DFT results

PBE+D3 predicts that Rb2ClF in P4/mmm (remark: doubtful: the cell and its end members may not have kept one structure) has a mixing energy relative to RbF and RbCl in the Fm-3m structure of 105.2 meV atom⁻¹.